DFT (r2SCAN) predicts that tungsten silicide [#139] (C11b structure, in uniaxial strain normal to (001), lateral lattice held) has a distance between the W-Si neighbours that the load stretches most (at 0% tensile strain) of 2.612 Å, a distance between the W-Si neighbours that the load stretches most (at 1.2% tensile strain) of 2.645 Å, a distance between the W-Si neighbours that the load stretches most (at 3% tensile strain) of 2.697 Å, a distance between the W-Si neighbours that the load stretches most (at 6% tensile strain) of 2.787 Å and a distance between the W-Si neighbours that the load stretches most (at 9% tensile strain) of 2.883 Å. r2SCAN with HSE06 band edges predicts that titanium on the hafnium site in hafnium(IV) oxide [#29] (remark: such peaks were too low in GaN; this method missed its lab check on levels) has an emission peak if radiative (hole capture at charge -1) of 3.03 eV. r2SCAN+rVV10//rev-vdW-DF2 gives the reaction NO* → N* + O* on Al/Rh-terminated RhAl(110) (remark: not checked against measurements) a reaction energy (each species adsorbed separately) of -2.47 eV. ωB97M-V without VV10//ωB97X-D3(BJ) predicts that gaseous CrO2Br (name: bromodioxochromium) (remark: not checked against measurements) has a mean static electronic polarizability of 8.85 Å³. transition-state theory on ωB97M-V//r2SCAN+rVV10 gives tricarbonyl(cycloheptatriene)molybdenum adsorbed on a full inhibitor layer of butylphosphonic acid (bound by BuPO3H2 + OH* → PC4H10O3* + H2O; 3.4 per nm²), less one molecule per cell, on OH-terminated amorphous SiO$_{2}$ (4.1 OH nm⁻²) (1.45 nm² cell) (remark: not checked against measurements; one patch of a glass that a learned potential made; the slab has a lower form; with estimated vibrations) a Arrhenius activation energy of molecular desorption (250 °C) of 0.67 eV, a log10 of the rate constant of molecular desorption in s⁻¹ (150 °C) of 10.0, a log10 of the rate constant of molecular desorption in s⁻¹ (250 °C) of 11.5 and a log10 of the rate constant of molecular desorption in s⁻¹ (350 °C) of 12.5. transition-state theory on optB88-vdW//r2SCAN+rVV10 gives the reaction [C6H5N]H* + Mo(NMe2)4 → [C6H5N]Mo(NMe2)3* + HNMe2 (Mo(NMe2)4 = tetrakis(dimethylamido)molybdenum) at a full inhibitor layer of aniline (bound by aniline → C6H6N* + ½ H2; 2.6 per nm²) on bare Mo(110) (1.54 nm² cell, gas at 10 Pa) (remark: not checked against measurements; with estimated vibrations) a Arrhenius activation energy of the reaction from the adsorbed state (250 °C) of 1.58 eV, a log10 of the rate constant of the reaction from the adsorbed state in s⁻¹ (250 °C) of -5.8, a log10 of the reverse rate constant in s⁻¹ (250 °C) of 1.6 and a log10 of the reaction probability per collision (250 °C) of -16.9. ωB97X-D3(BJ) gives gaseous BMe(NH2)2⁺ (doublet, cation of: diamino(methyl)borane) a zero-point energy of 2.562 eV. DFT (r2SCAN) predicts that Al-doped Σ3 (112)[1$\bar{1}$0] symmetric tilt grain boundary of fcc Cu (one solute atom per 0.63 nm²) (remark: not checked against measurements) has a free-surface segregation energy from a substitutional site in bulk Cu (negative if bound) (solute at its most stable site on either fracture surface) of -0.17 eV. LAK on r2SCAN geometries predicts that an O atom (neighbours Ga at 1.86 Å (which has 4 O), Zn at 1.91 Å (4 O), Ga at 1.93 Å (5 O); 2.43 Å from the defect) at interstitial H (charge 0; as H on metal; nearest metals Zn at 1.8 Å, Zn at 2.4 Å, Ga at 2.4 Å, In at 2.5 Å and In at 2.9 Å) in amorphous InGaZnO$_{4}$ (remark: a learned potential made the glass; this form is never the stable one in HSE06) has a net s spin on the atom (in its PAW sphere) of 0.003 electrons and a net p spin on the atom (in its PAW sphere) of 0.083 electrons. rev-vdW-DF2//r2SCAN+rVV10 predicts that EtSH adsorbed on hydroxylated monoclinic ZrO2(-111), with 4.5 bridging OH per nm² (coverage 0.75 per nm², intact) (remark: not checked against measurements; at best metastable, as a reacted form is lower in r2SCAN+rVV10) has an adsorption energy (negative if bound) of -0.81 eV. RPBE//rev-vdW-DF2 predicts that SiO on Ir(211) (remark: the same calculation in rev-vdW-DF2 missed its lab check on binding energies) has a harmonic free energy of adsorption at 10 Pa (200 °C) of -2.07 eV, a harmonic free energy of adsorption at 10 Pa (300 °C) of -1.82 eV and a harmonic free energy of adsorption at 10 Pa (400 °C) of -1.57 eV. r2SCAN+rVV10 predicts that the reaction SiMe3(NMe2) → SiMe3* + NMe2* (dissociative adsorption) on bare amorphous Al2O3 (1.11 nm² cell) (remark: one patch of a glass that a learned potential made) has a Si-O distance at the transition state (a bond that the reaction forms) of 1.88 Å, a N-Al distance at the transition state (a bond that the reaction forms) of 1.88 Å and a Si-N distance at the transition state (a bond that the reaction breaks) of 2.09 Å. r2SCAN+rVV10 predicts that monoclinic Hf$_{0.5}$Zr$_{0.5}$O$_{2}$ (P21/c) (clamped to the polar phase's (011) plane at +1% biaxial strain, in its own lowest orientation, one quasi-random Hf16Zr16O64 cell) has a mean Born effective charge of Hf of 5.21 e, a mean Born effective charge of Zr of 5.27 e and a mean Born effective charge of O of -2.62 e. transition-state theory on r2SCAN+rVV10 gives the reaction [C5HF6O2]* + Ru(EtCp)2 → EtCp* + [C5HF6O2]Ru(EtCp) (Ru(EtCp)2 = bis(ethylcyclopentadienyl)ruthenium) at a full inhibitor layer of hexafluoroacetylacetone (enol) (bound by Hhfac + NH2* → C5HO2F6* + NH3; 1.7 per nm²) on a-Si$_{3}$N$_{4}$ slab terminated by NH$_{2}$ (4.3 nm⁻²) and NH (4.3 nm⁻²) (1.16 nm² cell, gas at 10 Pa) (remark: not checked against measurements; from a constrained structure, not a true saddle; its edge-sharing tetrahedra may be unusually reactive; one patch of a glass that a learned potential made; the slab has a lower form; with estimated vibrations) a log10 of the prefactor of the reaction from the adsorbed state in s⁻¹ (250 °C) of 12.9 and a log10 of the rate constant of the reaction from the adsorbed state in s⁻¹ (250 °C) of -36.4. scalar-relativistic PBE0 gives an isolated pair of neutral F and Te atoms (lowest electronic state found, relative to the separate atoms) (remark: not checked against measurements) an interaction energy (1.8 Å apart) of -3.394 eV. LAK on r2SCAN geometries predicts that a Zn atom (neighbours O at 1.84, 1.92 and 1.95 Å; nearest metal In at 2.89 Å; 2.16 Å from the defect) at an O vacancy (charge +1; the missing O was bonded to 1 In, 1 Ga and 2 Zn; nearest metals Ga at 1.7 Å, Zn at 2.2 Å, In at 2.4 Å, Zn at 2.9 Å and Ga at 3.2 Å) in amorphous In-Ga-Zn oxide (In:Ga:Zn = 1:1:2) (remark: not checked against measurements; a learned potential made the glass; the isotropic part lacks core polarization; this form is never the stable one in HSE06) has an isotropic ⁶⁷Zn hyperfine coupling of 17.1 MHz, a principal ⁶⁷Zn hyperfine value (smallest in size) of 10.7 MHz, a principal ⁶⁷Zn hyperfine value (middle in size) of 12.8 MHz and a principal ⁶⁷Zn hyperfine value (largest in size) of 27.9 MHz. transition-state theory on r2SCAN+rVV10 (no better than guessing on published processes) predicts that the initial uptake of bis(ethylcyclopentadienyl)ruthenium after the inhibitor hexafluoroacetylacetone (enol) (100 Pa; a layer with a one-molecule gap in each cell wherever it stays) on bare Ru(0001) versus amorphous Si3N4 with 4.3 NH2 and 4.3 NH per nm² (precursor at 10 Pa) (remark: this method missed its lab check on sticking probabilities; first steps on ideal surfaces, not a film's selectivity; one patch of a glass that a learned potential made; the slab has a lower form; this approach missed its lab check on selectivity; uptake on Ru(0001) may be too high) has a log10 of the uptake rate on Ru(0001) over that on Si3N4 (150 °C) of 22.4, a log10 of the uptake rate on Ru(0001) over that on Si3N4 (250 °C) of 18.9 and a log10 of the uptake rate on Ru(0001) over that on Si3N4 (350 °C) of 16.6. PBEsol + a Boltzmann size-effect model predicts that TiPt8 [I4/mmm] (averaged over orientations, single crystal with fully diffuse surfaces) (remark: not checked against measurements; its bulk resistivity comes from a calculation that missed its lab check) has a thin-film resistivity at 295 K (5 nm thick) of 18.7 μΩ cm, a thin-film resistivity at 295 K (10 nm thick) of 14.8 μΩ cm, a thin-film resistivity at 295 K (20 nm thick) of 12.7 μΩ cm and a thin-film resistivity at 295 K (50 nm thick) of 11.5 μΩ cm. HSE06 on r2SCAN+rVV10 geometries gives layered hexagonal (held flat) GaN with Sc on 8.33% of the cation sites (clamped to the wurtzite phase's (0001) plane at +3% biaxial strain, one quasi-random Ga44Sc4N48 cell) (remark: not checked against measurements) a highest filled level relative to the wurtzite film's (aligned at the anions) of 0.45 eV and a lowest empty level relative to the wurtzite film's (aligned at the anions) of 0.35 eV. r2SCAN+rVV10//rev-vdW-DF2 gives cyclo[CCHCHCHCHCH]_ad + O_ad → cyclo[CCCHCHCHCH]_ad + OH_ad on the (111) surface of Rh (remark: not checked against measurements; the slab's lower magnetic state isn't used) a reaction energy (each species adsorbed separately) of 0.75 eV. harmonic transition-state theory on RPBE//rev-vdW-DF2 predicts that the reaction Mo(NH)(OH)* → Mo(OH)* + NH* on Mo/N-terminated β-Mo2N(001) has a log10 of the forward rate constant in s⁻¹ (200 °C) of 0.4, a log10 of the forward rate constant in s⁻¹ (300 °C) of 2.9, a log10 of the forward rate constant in s⁻¹ (400 °C) of 4.6 and a log10 of the backward rate constant in s⁻¹ (300 °C, per site at unit coverages) of 7.1. PBEsol ΔSCF on r2SCAN+rVV10 geometries gives an S atom (in F2S; bonded to 2 F, and to 2 Si of the surface) of reacted SF4 (split into F2S (on Si) and 2 × F (on Si)) on H–Si(100)(2×1) with one Si–H bond per dimer atom (coverage 0.85 per nm²) (remark: its lab check passed, but had no case like this; other products may be lower; less sure, as electrons probably drifted into a level that the hole pulls down) a core-level S 2p3/2 binding energy (from the vacuum level of the adsorbate-free surface, calibrated to one measured line) of 168.91 eV. rev-vdW-DF2 predicts that the dissociation of Al(Me-amd)Cl* into AlCl* and Me-amd* on Al/Sc-terminated Al$_{3}$Sc(111) (Me-amd: N,N'-dimethylacetamidinate) (remark: this method missed its lab check) has an activation barrier from the adsorbed reactant of 0.37 eV. r2SCAN+rVV10 with PBEsol's Born charges and ε∞ predicts that perovskite SrTiO$_{3}$ with 2 substitutional N_O and 1 V_O in 4 formula units (lowest arrangement found, stress-free, space group P1, pseudocubic axes a ≤ b ≤ c, single domain at 0 K and fixed strain) (remark: this method missed its lab check; the cell is polar, so this may be a frozen ferroelectric's response; omits the quantum motion that keeps real SrTiO3 non-polar) has a mean static permittivity of 67.4, a static permittivity along a of 64.0, a static permittivity along b of 57.3 and a static permittivity along c of 80.8. rev-vdW-DF2 gives NH$_{3}$ on Ru(0001) a shortest bond from adsorbate N to surface Ru of 2.20 Å and a N-H bond length within the adsorbate of 1.02 Å. scalar-relativistic r2SCAN predicts that a neutral Co atom interacting with a neutral Pt atom in vacuum (lowest electronic state found, spin-unrestricted) has an expectation value of S² (1.4 Å apart) of 3.76, an expectation value of S² (1.5 Å apart) of 3.77, an expectation value of S² (1.6 Å apart) of 3.77, an expectation value of S² (1.8 Å apart) of 3.78 and an expectation value of S² (2 Å apart) of 3.79. PBE0-D3(BJ)//ωB97X-D3(BJ) gives gaseous Nb(NMe2)4 (name: tetrakis(dimethylamido)niobium) (remark: not checked against measurements) a vertical ionization energy of 5.61 eV and an adiabatic ionization energy of 4.85 eV. r2SCAN-D4//ωB97X-D3(BJ) gives the gas-phase dissociative ionization e⁻ + YCl2(OEt) → YCl(OEt) + Cl⁺ + 2 e⁻ (remark: not checked against measurements) a thermochemical threshold energy at 0 K of 18.31 eV. optB88-vdW//r2SCAN+rVV10 predicts that the reaction [C2H3O2]* + AlMe3 → Me* + [C2H3O2]AlMe2* (AlMe3 = trimethylaluminium) at a full inhibitor layer of acetic acid (bound by AcOH → C2H3O2* + ½ H2; 7.4 per nm²), less one molecule per cell, on bare W(110) (1.48 nm² cell) (remark: not checked against measurements; from a constrained structure, not a true saddle) has a transition-state energy (relative to the separated reactants) of 2.40 eV and an activation barrier (from the adsorbed state) of 2.56 eV. hybrid DFT (HSE06) predicts that CO on P's site in free-standing monolayer phosphorene (remark: such sites, shapes and spins missed their lab check) has a net spin moment (charge +1) of 0.0 μB, a net spin moment (charge 0) of 1 μB and a net spin moment (charge -1) of 0.0 μB. r2SCAN+rVV10 gives the rutile polymorph of TiO$_{2}$ ((100) film at +3% biaxial strain, space group Pnn2) (remark: not checked against measurements) a share of O in the valence band edge of 0.97 and a share of Ti in the conduction band edge of 0.96. rev-vdW-DF2 predicts that atomic O adsorbed on bare Al(111) (coverage 0.91 per nm²) (remark: the same calculation in r2SCAN+rVV10 missed its lab check) has an adsorption energy (negative if bound) of -7.63 eV and an adsorption energy (against half a free O2 molecule) of -4.55 eV.